hydroxylated monoclinic HfO2(-111), with 2.3 terminal OH and 2.3 bridging OH per nm², etch step *Hf + *OH + HI(g) → *Hf-I + H2O(g) (HI turning OH into H2O), 1.31 nm² cell
functional: r²SCAN+rVV10
product-state length of the new Hf-I bond: 2.92 Å